Simulation summary

Task: estimate the DFT-HSE06 result for LaY3Se6 (space group No. 43).
Answer: cell volume per atom 30 A^3/atom

Task: estimate the DFT-HSE06 result for LiHfRhPb (space group No. 216).
Answer: cell volume per atom 17 A^3/atom